First-principles data

ordered Ga₀.₆Al₀.₄P (space group Cm), neutral Al_Ga center (site 1 of 3), 30-atom supercell by PBE0@PBE -> computed max. energy gap near EF 2.834 eV, computed energy of the lowest unoccupied state relative to the highest occupied state 2.834 eV
tetragonal GeS₂ (space group I4̄2d) by RPBE -> computed energy gap 2.49 eV [observed: GeS2 (amorphous): optical gap = 3.2 eV (298 K, approximate)]
γ-TiCu (space group P4/nmm) by GGA-PBE -> DOS within ~0.2 eV of EF 0.625 states/eV per atom, mean magnitude of the group velocity on the Fermi surface 3.770 10⁵ m/s
CdAs2 (space group I4122) by r²SCAN -> computed max. energy gap near EF 0.622 eV, computed energy of the lowest unoccupied state relative to the highest occupied state 0.622 eV [observed: band gap = 1.0 eV (298 K)]
ordered GeS₀.₇₅Se₁.₂₅ (100) surface (space group C2), film 10.2 angstroms in thickness by HSE06@PBE -> computed Eg^dir 2.147 eV
CaMgAsBr (space group Pmm2), S_As center, sublattice concentration 1/8 by GGA-PBE -> unit-cell parameter a 4.593 Å, unit-cell parameter b 4.734 Å, c-axis lattice parameter 6.120 Å, ⟨d⟩ from the doped site to its 4 NNs 2.626 Å, ΔV/V (per-atom volumes) -0.718 %
diamond-cubic Ge (001) surface (space group Fd3̄m), hydrogen-terminated film, 5.8 Å thick by HSEsol -> CBM depth below vacuum 3.01 eV
MnFe2Co (space group P3m1), (11-20) surface, 6.1 Å film by GGA-PBEsol (remark: doubtful) -> average nearest-neighbor distance 2.316 Å, vertical distance between the film's topmost and bottommost nuclei 4.672 Å, shortest interatomic contact 2.286 Å
TiNbC2 (space group R-3m) by revTPSS -> DOS within ~0.4 eV of EF 0.316 states/eV per atom
Ta₂MoCo (110) surface (space group Fm3̄m), film 6.7 angstroms in thickness by GGA-PBE -> surface energy 2.55 J/m²
YAlSi (space group Cmcm), neutral V_Si center, 36 atoms per supercell, pure elements as reference by LDA (remark: doubtful: it includes the strain energy of another functional's geometry) -> formation energy 1.74 eV
SrBiO₂Cl (100) surface (space group Cmcm), film 5.7 angstroms in thickness by r²SCAN -> average nearest-neighbor distance 2.368 Å, vertical distance between the film's topmost and bottommost nuclei 9.142 Å, shortest interatomic contact 2.057 Å
SrFePdGe₂ (100) surface (space group I4̄m2), film 6.4 angstroms in thickness by GGA-PBEsol -> surface energy 1.23 J/m²
Co₂PtNiAl₄ (space group Amm2) by WC -> net magnetization 0.17 μB per atom
GaAl₂As₂Sb (space group Imm2) by PET-OMat-S+D3(BJ) (machine-learned potential) -> atomic volume 24.7 Å3/atom
ordered Ti₂TaMo₀.₅W₀.₅Si₄ (space group Amm2) by GGA-PBE -> computed energy gap 0.00 eV
α-LiAlO₂ (112̄0) surface (space group R3̄m), film 14.0 angstroms in thickness by PBE+D3(BJ) (remark: doubtful: it includes the strain energy of another functional's geometry) -> surface energy 2.78 J/m²
CoPd (112̄0) surface (space group R3̄m), film 8.0 angstroms in thickness by LDA -> net magnetization 1.12 μB per atom
ordered Cd₀.₅Hg₀.₅S₀.₅Te₀.₅ (112̄0) surface (space group R3m), film 6.6 angstroms in thickness by GGA-PBEsol -> ionization potential 5.38 eV
B₄N₃P (010) surface (space group Cm), film 4.1 angstroms in thickness by GGA-PBE -> CBM depth below vacuum 5.76 eV
Ba₂LaCu₂TaO₈ (space group P4/mmm), neutral V_O center (next to 2 Ta), 28-atom supercell by GGA-PBEsol -> DOS within ~0.4 eV of EF 0.146 states/eV per atom
ordered TaW₀.₅Mo₀.₅P₂ (space group Amm2), neutral Cᵢ center, 24-atom supercell by r²SCAN -> DOS within ~0.4 eV of EF 0.303 states/eV per atom
PdPtSn₈ (space group C222) by GGA-PBEsol (remark: doubtful) -> DOS within ~0.4 eV of EF 0.417 states/eV per atom
cubic BaTiO3 (space group Pm-3m), neutral O vacancy, 40-atom cell, from the pure elements by LDA -> formation energy 5.62 eV